Compound & Symmetry & System & Method & Remark & Result \\
\hline
(100) tetragonal Cu$_2$MnMgS$_4$ surface & I$\bar{4}$2m & 5.3 Å thick film & PBEsol & - & DOS within ~0.2 eV of E$_F$ 0.215 states/eV per atom; spin polarization near the Fermi level 100 %; highest spin magnetic moment among all atomic sites 2.660 μ_B \\
(001) orthorhombic Co$_6$Fe$_5$Si surface & Immm & 17.7 Å thick film & HSE12s & doubtful: it includes the strain energy of another functional's geometry & γ$_{surf}$ 2.7 J/m^2 \\
rhombohedral AgBS$_2$ & R3c & potassium replacing silver (KAg), substituted fraction x = 1/6 & PBEsol & - & lattice parameter c 7.359 Å; average nearest-neighbor distance at the 3-coordinate dopant site 3.101 Å; relative change in volume per atom 5.753 % \\
(110) tetragonal IrW surface & P4/mmm & 5.8 Å thick film & PBEsol & - & DOS within ~0.2 eV of E$_F$ 0.992 states/eV per atom \\
rhombohedral ScKSe$_2$ & R$\bar{3}$m & - & HSE06 & - & theoretical bandgap energy 2.3 eV \\
(100) monoclinic BiScO$_3$ surface & P2$_1$/c & 13.0 Å thick film & PBEsol & - & γ$_{surf}$ 0.5 J/m^2 \\
monoclinic InHBr & C2/m & - & LDA & - & theoretical lowest direct bandgap 1.904 eV \\
orthorhombic HMnOCl & Cmc2$_1$ & aluminum replacing manganese (AlMn), substituted fraction x = 1/8 & DD-RSH-CAM & - & theoretical largest gap near E$_F$ 4.213 eV; theoretical E$_{gap}$ (HOMO-LUMO) 1.121 eV; net magnetic moment of the simulation cell (spin only) 4 μ_B; highest spin magnetic moment among all atomic sites 4.527 μ_B \\